{"formula": "K3AsS4", "sg": "I-43m, #217", "case": "keeping the Rb3AsS4 lattice", "xc": "HSE06", "calculated smallest direct gap [eV]": 3.450, "hole mass (harmonic mean over directions) [m_e]": 1.766}
{"formula": "GaV4Ge", "sg": "P4/mmm, #123", "xc": "PBEsol", "reflectance at 589 nm [%]": 51.85, "refractive index at 589 nm": 3.990, "refractive index at 193 nm": 1.659, "extinction coefficient at 193 nm": 2.411}
{"formula": "ReSSe", "sg": "P3m1, #156", "xc": "HSE06+D3(BJ)", "density of states within about 0.2 eV of the Fermi level [states/eV per atom]": 0.403}
{"formula": "SnNiRe", "sg": "P-43m, #215", "case": "P = 15 GPa", "xc": "r2SCAN", "volume [Å³ per atom]": 16}
{"formula": "Ga4Co2Sc", "sg": "I4/mmm, #139", "case": "P = 8 GPa", "xc": "PBEsol", "volume [Å³ per atom]": 13}
{"formula": "CdBaNaSb", "sg": "F-43m, #216", "xc": "HSE06", "remark": "doubtful", "hole mass (harmonic mean over directions) [m_e]": 0.432}
{"formula": "Ba4BiI5", "sg": "Immm", "xc": "evGW@r²SCAN", "remark": "doubtful: the differences between the cells may be largely numerical noise or rounding", "calculated smallest direct gap [eV]": 2.781}
{"formula": "Ge2SiN4", "sg": "Fd-3m", "case": "-2.25% biaxial strain in the (001) plane", "xc": "PBEsol", "static permittivity": 15}